{"formula": "Ru(10-15) with adsorbed CH2CHCCH", "xc": "detailed balance with unit sticking on rev-vdW-DF2", "remark": "this method missed its lab check on binding energies", "log10 of the desorption rate constant in s⁻¹ (200 °C)": -25.5, "log10 of the desorption rate constant in s⁻¹ (300 °C)": -17.8, "log10 of the desorption rate constant in s⁻¹ (400 °C)": -12.4}